Formula  Method  Remark  Electron barrier [eV]  Hole barrier [eV]
P63/mmc Zr(10-11) on P63/mmc Al5C3N(0001), fit 2  r²SCAN+rVV10 with HSE06 band edges  this method failed a lab check: a barrier's change between two metals on one substrate  0.819  1.48
P4/mbm Hf3Si2(110) on Cmc21 BaZnF4(010)  r²SCAN+rVV10 with HSE06 band edges  this method failed a lab check: a barrier's change between two metals on one substrate  0.882  6.28